HgGaBr4 [P-1] / G0W0+BSE / lowest direct exciton binding energy 0.760 eV / lowest dipole-allowed exciton energy 3.690 eV / 589 nm refractive index with excitonic contributions included 2.077
fergusonite LaNbO4 [C2/c] / HSE06+BSE (remark: doubtful) / lowest direct exciton binding energy 0.844 eV / lowest dipole-allowed exciton energy 4.840 eV / 589 nm refractive index with excitonic contributions included 2.227 [experiment: refractive index = 2.2 (at 589 nm, greatest principal value)]
C2Sr [C2/m, No. 12] / G0W0+BSE / lowest direct exciton binding energy 0.835 eV / 589 nm refractive index with excitonic contributions included 1.903
CaSnSeO6 [P312] / G0W0+BSE / lowest direct exciton binding energy 1.333 eV / lowest dipole-allowed exciton energy 4.208 eV / 589 nm refractive index with excitonic contributions included 1.886
BrCN [Pmmn, No. 59], at 4 GPa / HSE06+BSE / lowest direct exciton binding energy 1.520 eV / lowest dipole-allowed exciton energy 4.745 eV / 589 nm refractive index with excitonic contributions included 1.969
BCl2O3RbZn2 [R32, No. 155], at 1.5 GPa / HSE06+BSE / lowest direct exciton binding energy 1.040 eV / lowest dipole-allowed exciton energy 5.031 eV / 589 nm refractive index with excitonic contributions included 1.691
AgCl6CsSn [P312, No. 149], applied [11-20]–[1-100] shear of +2.25% / G0W0+BSE / lowest direct exciton binding energy 1.531 eV / 589 nm refractive index with excitonic contributions included 1.663
AgF4La [P4/mmm, No. 123] / HSE06+BSE (remark: doubtful) / lowest direct exciton binding energy 1.597 eV / 589 nm refractive index with excitonic contributions included 1.584
YSeI [Pmmn], -1% biaxial strain in the (001) plane / HSE06+BSE / lowest direct exciton binding energy 0.416 eV / 589 nm refractive index with excitonic contributions included 2.568
CaH3Rb [Pm-3m, No. 221] / G0W0+BSE / lowest direct exciton binding energy 0.659 eV / 589 nm refractive index with excitonic contributions included 1.777
F6Li2Pb [P-31m, No. 162] / HSE06+BSE / lowest direct exciton binding energy 2.187 eV / lowest dipole-allowed exciton energy 3.550 eV / 589 nm refractive index with excitonic contributions included 1.673
CuKNa2O2 [I4mm, No. 107] / HSE06+BSE / lowest direct exciton binding energy 1.681 eV
Ba2CaF6 [Immm] / HSE06+BSE / lowest direct exciton binding energy 1.250 eV / lowest dipole-allowed exciton energy 7.477 eV / 589 nm refractive index with excitonic contributions included 1.589
alpha-KrF2 [I4/mmm], at 4 GPa / HSE06+BSE / lowest direct exciton binding energy 3.949 eV / lowest dipole-allowed exciton energy 2.497 eV
Ba2CuFO2 [R-3m, No. 166] / HSE06+BSE / lowest direct exciton binding energy 1.293 eV / lowest dipole-allowed exciton energy 2.676 eV
NaS2Y [P-3m1, No. 164] / HSE06+BSE / lowest direct exciton binding energy 0.625 eV / lowest dipole-allowed exciton energy 3.403 eV / 589 nm refractive index with excitonic contributions included 2.504